[DFT (r2SCAN)] O substituting for N at the Σ7 (21-30) twin boundary in WC-type TaN, solute on the most highly compressed N site, 0.90 nm² of boundary per solute atom (remark: not checked against measurements): energy change on moving the solute from a substitutional site in bulk TaN to the segregation site = -1.18 eV